Bi3Mg4Rb4As (I4mm) / DFT (r2SCAN) / atomic volume 34.3 A^3/atom
TaPd6Cu5 (Cmmm) / PET-OMAD-S (machine-learned potential) / atomic volume 13.5 A^3/atom
Sn2MoNb5 (P-4m2) / DFT (PBEsol) / atomic volume 17.8 A^3/atom
IrSiTe (P21/c) / DFT (r2SCAN) / atomic volume 19.5 A^3/atom
PtNiSb4 (P2/m) / DFT (r2SCAN) / atomic volume 22.5 A^3/atom
Cu5Sn (R32) / PET-OMAD-S (machine-learned potential) / atomic volume 13.0 A^3/atom
Al6Ga2Co (Immm) / MACE-MPA-0 (machine-learned potential) / atomic volume 17.1 A^3/atom
MnNi3Te3Se (R3m) / MACE-MPA-0 (machine-learned potential) / atomic volume 22.0 A^3/atom